DFT results

Al3CuNi3(11-20) slab (R3m), 5.3 Å film by LDA → work function 4.37 eV
Zr8N7 (C2/m), P substituting for N (site 4 of 4), 1 in 14 by LDA → density of states within about 0.4 eV of the Fermi level 0.347 states/eV per atom